Computed values

Crystal, System, Functional, Remark, s-projected atomic spin population (PAW sphere) [electrons], p-electron spin moment of the atom within its PAW sphere [electrons], Atomic d spin population ρd within the PAW radius [electrons]
amorphous InGaZnO4 (cooled at 3 K/ps), "Zn atom (neighbours O at 1.93, 1.98, 2.09 and 2.17 Å; nearest metal In at 3.07 Å; 3.97 Å from the defect) at an O vacancy (charge +1; the missing O was bonded to 2 In, 1 Ga and 1 Zn; nearest metals Zn at 1.8 Å, In at 2.0 Å, Ga at 2.1 Å, In at 3.1 Å and Ga at 3.6 Å)", LAK on r²SCAN geometries, a learned potential made the glass; it may ionize in a larger cell; this form is never the stable one in HSE06, 0.006, 0.003, 0.000